DFT results

Compound	Space group	Case	Functional	Remark	N↑ − N↓ in the atom's Voronoi cell [electrons]
monoclinic hafnia	P21/c	copper at the hafnium position, charge -1, spin 1, about C1 symmetry, nucleus: Cu with 6 O at 1.92 to 2.31 Å, part of the defect and with the most spin	PBEsol on HSE06 geometries	the ground state is unsure	0.890